Au$_{7}$Sb$_{3}$ (Immm, no. 71) by r2SCAN => ε$_{2}$^inter(3 eV) 8.3, ε$_{2}$^inter(5 eV) 4.2
AgHgRhF$_{6}$ (P$\bar{3}$1c, no. 163) by r2SCAN + spin-orbit coupling => valence-band spin splitting Δ$_{v}$ 0.00 meV, linear spin-splitting coefficient for holes 0.00 eV Å, conduction-band spin splitting 0.00 meV, CB spin-splitting coefficient α 0.00 eV Å